Calculated properties

At the DFT (r2SCAN) level, Heusler GeLiPd2 shows a mean atomic volume of 13.7 A^3/atom.